Simulation summary

We ran r2SCAN+rVV10 on polar ZrO2 (Pca2_1, No. 29) with 12.5% Y occupancy of the cation positions, the dopants grouped on adjoining sites and 3.12% of the O positions left empty to compensate (stress-free, Zr28Y4O62 cell, lowest unconstrained path found for polarization reversal in 32 formula units) (remark: the polar phase is strongly distorted) and found that its VTS per cation is 34.44 Å^3 and its computed band gap (at the transition state) is 3.90 eV.